H₃O⁺-assisted hydrolysis of Zr(OH)₃–OZr(OH)₃ (a cluster mimicking ZrO₂) at the Zr–O bond in water, no additional explicit H2O molecules, 1 mol/L etchant, hydrolytic route / PBE0-D3(BJ)/SMD//B3LYP-D4 (remark: this method missed its lab check; includes the metal's uptake of water; the metal may hold too few waters; with so few waters the separated reactants lie too high, so the etchant seems too reactive; forms with a further bridge, which can be much lower, were left out) / Gibbs energy of the reactant complex relative to the separated reactants (25 °C) -89.6 kJ/mol / Gibbs energy of the transition state relative to the separated reactants (Zr-O breaks, 25 °C) -34.0 kJ/mol / Gibbs energy of the product complex relative to the separated reactants (25 °C) -39.8 kJ/mol
amorphous Na2Si2O5, reaction Si-O + HF → Si-F + H-O of one molecule with one Si-O bond, at one 1.67 Å bond picked as typical, with the attacked Si bonded to 4 O, and the leaving O to 2 Si at an angle of 128° to the bond, at the transition state / r2SCAN+rVV10 (remark: a learned potential made the glass; other bonds change too; the highest of 2 saddles) / Bader charge of the attacked Si 3.23 e / Bader charge of the leaving O -1.48 e / Bader charge of the molecule's F -0.88 e / Bader charge of the transferred H 0.65 e
the reaction MoF5* → MoF4* + F* on Si-terminated tetragonal MoSi2(112) precovered with 14.5 F per nm², 1.24 nm² cell / rev-vdW-DF2 (remark: the layer has a lower arrangement that the search missed; the surface itself rearranges; counts from the reactant's rearranged layer; the top may be too high, as its layer is in a higher form than the reactant's; may include a further rebuilding of the surface) / Mo-F distance in the transition state (breaking bond) 2.62 Å / magnitude of the transition state's imaginary frequency (rigid slab) 75 cm-1 / net Bader charge on the adsorbate in the transition state -1.84 e / zero-point correction to the forward barrier 0.03 eV
a-Al₂O₃/a-InGaZn₄O₇ stack, Zn atom (bonded to 4 O at 1.91 to 2.15 Å; 2.1 Å from the defect's centre; 0.1 Å into the amorphous Al2O3 from the interface) at an O vacancy (charge +2; 1.0 Å into the amorphous InGaZn4O7 from the interface) in a stack / r2SCAN ΔSCF on HSE06 geometries (remark: atoms' shifts narrowly missed their lab check; one small model of the interface; includes a wider rearrangement of the stack) / core-level Zn 2p binding-energy shift (relative to the same atom without the defect) 0.99 eV
Al(CH₃CH(CH₂)CH₃)2* + RuF₅* → Al(CH₃CH(CH₂)CH₃)2F* + RuF₄* on the Al/Ru-terminated RuAl(110) surface / optB88-vdW//rev-vdW-DF2 (remark: the same calculation in rev-vdW-DF2 missed its lab check; a lower minimum lies just before the saddle) / activation barrier from the separately adsorbed reactants 0.17 eV
otherwise H-covered Si(110), band of the umbrella of SiH3 bonded to Si (mixed with the umbrella of SiH3 bonded to Ge; one mode per cell) at the reacting site after the step Si2H6(g) → SiH3* + SiH3* (at two bonded surface atoms (bare Si and bare Ge)), 1.3 nm² cell / r2SCAN+rVV10 (remark: the product may have lower forms) / share of the named motion in the band 61 %
indium gallium zinc oxide (InGaZnO₄) (space group No. 10), Rh at the Ga position, Ga and Zn ordered in rows, charge -1, spin 1/2, about Cs symmetry, nucleus: Zn with 4 O at 1.95 to 1.99 Å, 3.14 Å from the atom with the most spin, mean of 2 alike / HSE06 (remark: the isotropic part lacks core polarization) / principal ⁶⁷Zn hyperfine value (smallest in size) -3.95 MHz / principal ⁶⁷Zn hyperfine value (middle in size) -4.73 MHz / principal ⁶⁷Zn hyperfine value (largest in size) -6.36 MHz
HfZrO4 (space group Pc), Al on Zr's site next to W on Hf's site, polar orthorhombic phase, Hf and Zr in alternate (001) planes, charge +2, spin 1/2, about C1 symmetry, nucleus: O with 1 Al at 1.99 Å, 1 Zr at 2.06 Å and 1 Hf at 2.16 Å, 2.35 Å from the atom with the most spin / HSE06 / principal ¹⁷O hyperfine value (smallest in size) -7.09 MHz / principal ¹⁷O hyperfine value (middle in size) -7.76 MHz / principal ¹⁷O hyperfine value (largest in size) -99.9 MHz / core-polarization part of the isotropic ¹⁷O hyperfine coupling 26.2 MHz
P interstitial in a-TaB₂, seeded in the largest open-volume sites and relaxed, site-averaged / r²SCAN (remark: a learned potential made the glass) / Bader charge of P (at the easiest hop's saddle) -0.95 e / Bader volume of P (at the easiest hop's saddle) 15.0 Å³ / magnetic moment of P (at the easiest hop's saddle) 0 μB / distance from P to its nearest atom (at the easiest hop's saddle) 1.89 Å
Si vacancy-H complex in the near-interface region of SiO₂ on polar faces of 4H-SiC, 0.7 Å into the 4H-SiC from its (0001) silicon-face interface with SiO₂ (interface 1) / HSE06 (remark: one site in one model; the passivant doesn't stay bonded at the defect; the defect moves or rebonds away from this site; its depth differs with its charge; this method missed its lab check) / isotropic C-13 hyperfine coupling of the atom with the most spin (charge state +2) 103.2 MHz
tungsten at the Σ7 (321)[1̄11] symmetric tilt grain boundary in fcc iridium, area per solute atom of 0.83 nm² / PBEsol (remark: the same calculation in r2SCAN missed its lab check) / segregation energy from a substitutional site in bulk Ir (negative if bound) (most stable site) 0.00 eV
burnt lime (CaO) (space group No. 225), [111] tensile deformation with full transverse and shear relaxation / RPBE (remark: past the first instability in r2SCAN) / true tensile stress (at 20% tensile strain) 33.0 GPa / true tensile stress (at 22.5% tensile strain) 35.7 GPa / true tensile stress (at 25% tensile strain) 38.1 GPa / true tensile stress (at 27.5% tensile strain) 40.2 GPa / true tensile stress (at 30% tensile strain) 41.8 GPa / true tensile stress (at 32.5% tensile strain) 43.0 GPa